Simulation summary

r²SCAN+rVV10 gives CaRbSb [P4/nmm] a D_calc of 3.40 g/cm^3, an energy relative to competing phases of -85 meV/atom and an atomisation energy per atom of 2.94 eV atom⁻¹.